Computed values

Calculations on an S atom (in CH3O3S; bonded to 3 O and C) of reacted MeSO3H (split into CH3O3S (on Si) and H (on N)) on a-Si3N4 surface at coverages of 4.3 nm⁻² for NH2 and 4.3 nm⁻² for NH (coverage 0.86 × 10¹⁴ cm⁻²) with PBEsol ΔSCF on r2SCAN+rVV10 geometries (remark: not checked against measurements; one small patch, and a learned potential made the glass; the surface is metastable, as it has a lower form; other products may be lower) yield a S 2p3/2 binding energy shift with respect to S bound to 3 O and one C in gaseous methanesulfonic acid of -1.72 eV.
With DFT-PBEsol, we obtain for Ti-doped tetragonal HfO2 (P42/nmc) with 6.25% of the cation sites substituted (on a (001) polar-phase template at -1% epitaxial strain, in its own energetically favored orientation, one Hf30Ti2O64 quasirandom configuration) (remark: not checked against measurements; the tetragonal cell is distorted, and is tetragonal only on average) a mean optical dielectric constant of 5.24.
Calculations on an F atom (bonded to W; accepting an H bond from O; one of 4 alike) of intact adsorbed WOF4 on (0001)-oriented α-Al2O3 with its surface hydroxylated to 15.3 bridging OH per nm² (coverage 0.73 × 10¹⁴ cm⁻²) with HSE06 ΔSCF on r2SCAN+rVV10 geometries (remark: not checked against measurements; less sure, as electrons probably drifted into a level that the hole pulls down) yield a F 1s XPS chemical shift referenced to the F atom bonded to W in the free WOF4 molecule of -2.29 eV.
With r2SCAN+rVV10, we obtain for 3.12 cat.% Al + 3.12 cat.% Sc co-doped tetragonal HfO2 (P42/nmc) with compensating O vacancies on 1.56% of O sites (unstressed, disorder represented by a single Hf30AlScO63 quasirandom cell) (remark: not checked against measurements; the tetragonal cell is distorted, and is tetragonal only on average) a smallest pseudocubic lattice constant of 5.052 Å, an intermediate-length cell edge in the pseudocubic setting of 5.071 Å and a pseudocubic long-axis length of 5.165 Å.
Calculations on an In atom (with a share of the trapped electrons; neighbours O at 2.19, 2.22, 2.25 and 2.42 Å; nearest metal In at 2.93 Å; 1.65 Å from the defect) at an O vacancy (charge 0; the missing O was bonded to 2 In and 1 Zn; nearest metals In at 1.6 Å, In at 1.7 Å, Zn at 2.2 Å, Ga at 3.2 Å and Zn at 3.3 Å) in low-density amorphous InGaZnO4 (5.24 g/cm³) with LAK ΔSCF on r2SCAN geometries (remark: not checked against measurements; a learned potential made the glass) yield a core-electron binding energy shift ΔCEBE of In 3d from the In mean in the defect-free film of 0.13 eV.
Calculations on the Pt(CO)2⁺ + Br + 2e⁻ channel in electron ionization of gaseous PtBr(CO)2 with CCSD(T)//ωB97X-D3(BJ) (remark: not checked against measurements) yield a reaction threshold energy from thermochemistry at 0 K of 10.59 eV.
Calculations on the reaction WCl6* + Al* → WCl5* + AlCl* on W(110) with harmonic transition-state theory on optB88-vdW//rev-vdW-DF2 (remark: the same calculation in rev-vdW-DF2 missed its lab check on barriers; the saddle is mainly another motion than the bond's breaking; further bonds break past the saddle) yield a base-10 logarithm of the per-site reverse rate constant in s⁻¹ at 300 °C and unit coverages of -18.9.
Calculations on bond cleavage in gaseous CFClBr⁻ yielding CFBr⁻ and a neutral Cl atom with ωB97M-V//ωB97X-D3(BJ) (remark: not checked against measurements) yield a reaction energy for dissociation at 0 K of 3.50 eV.
Calculations on the reaction Ru(Me-amd)2(CO)2* + H* → Ru(Me-amd)(CO)2* + HMe-amd* on Ru(0001) precovered with 10.1 H per nm² (1.59 nm² cell, HMe-amd: N,N'-dimethylacetamidine, Me-amd: N,N'-dimethylacetamidinate) with r2SCAN+rVV10//rev-vdW-DF2 (remark: the same calculation in rev-vdW-DF2 missed its lab check on clean surfaces' barriers; the search may have missed a lower arrangement of the layer; the barrier may be too low, as DFT didn't follow the whole path; DFT didn't follow the whole path) yield a barrier height from the separately adsorbed reactants of 0.91 eV.
Calculations on atomic H adsorbed on bare anatase TiO2(001) (coverage 0.78 per nm²) with r2SCAN+rVV10 (remark: a self-trapped state could be lower; the gap nearly closes, so it's sensitive to the cell and method; the real surface's reconstruction is left out) yield a Bader charge on the adsorbate (net, positive for electron loss) of 0.58 e, a ΔE_vac on adsorption of -0.20 eV and an unsigned net spin moment of the adsorbate by Hirshfeld population analysis of 0.00 Bohr magnetons.
With DFT (r2SCAN), we obtain for NbIr3 (Pm-3m) (r2SCAN structure) a Fermi velocity averaged over the Fermi surface of 7.95 ×10⁵ m/s.
With hybrid DFT (HSE06), we obtain for Mo vacancy next to an selenium vacancy in free-standing monolayer 2H-MoSe2 (remark: such sites, shapes and spins missed their lab check) a total magnetic moment (spin only) in charge state +1 of 1 Bohr magnetons.
Calculations on the gas-phase dissociation Si(iPr)3⁺ → Si(iPr)2⁺ + iPr with ωB97M-V//ωB97X-D3(BJ) (remark: not checked against measurements) yield a reaction energy for dissociation at 0 K of 3.84 eV.
With PBEsol ΔSCF on HSE06 geometries, we obtain for an Al atom (bonded to 5 O at 1.79 to 2.04 Å; 1.7 Å from the defect's centre; 2.0 Å into the amorphous Al2O3 from the interface) at an O vacancy (charge +2; 0.3 Å into the amorphous Al2O3 from the interface) in a stack of bilayer of a-ZrO2 on top of a-Al2O3 (remark: atoms' shifts narrowly missed their lab check; one small model of the interface; includes a wider rearrangement of the stack; atoms move off their sites; the defect has rebonded away from its first site; the frozen core made Al's shifts 12% off in test molecules) a final-state term in ΔEB(Al 2p), taking the interior mean of the defect-free amorphous Al2O3 as zero of -0.18 eV.
With HSE06 on r2SCAN+rVV10 geometries, we obtain for polar orthorhombic (Pca21) ZrO2 with La on 3.12% of the cation sites, Al on 3.12% of the cation sites and compensating vacancies on 1.56% of the O sites (stress-free, one quasi-random Zr30LaAlO63 cell, uniform polarization reversal with oxygen crossing the cation planes, through Pbcm) a theoretical band gap Eg (at the transition state) of 4.89 eV.
With r2SCAN on r2SCAN+rVV10 geometries, we obtain for a Cl atom (in Cl2HSi; bonded to Si, and to Ni of the surface) of reacted SiHCl3 (split into Cl2HSi (on Ni and Si) and Cl (on Si)) on clean NiSi(010) (Pnma setting, b the shortest axis) (coverage 0.89 × 10¹⁴ cm⁻²) (remark: the thin slab distorts; the surface is metastable, as it has a lower form; other products may be lower) a Bader effective charge of chlorine in the ground state of -0.71 e, a Bader charge on Cl in the core-hole state, including the charge of the hole of -0.07 e and an adsorbate Bader electron gain in the core-hole state (overstates charge transfer) of 0.58.